First-principles data

Within r²SCAN, monoclinic Bi5Rh2O12 in C2/m is found to have an interband ε2 (3 eV) of 3.2 and an interband ε2 (5 eV) of 7.2. monoclinic ScHf5C6 in C2/m was studied in r²SCAN, where its interband ε2 (0.5 eV) equals 37, its interband ε2 (0.75 eV) equals 33, its interband ε2 (1 eV) equals 28, its interband ε2 (1.25 eV) equals 23, its interband ε2 (1.5 eV) equals 16 and its interband ε2 (2 eV) equals 12.